Computed values

Crystal; Space group; Case; Method; Remark; Density of states N(E) averaged over approximately EF ± 0.2 eV [states/eV per atom]
Pd-Au-Cu-Sn compound PdAuCuSn2; P3m1, No. 156; (11-20) slab, 4.4 Å film; AM05; doubtful; 0.464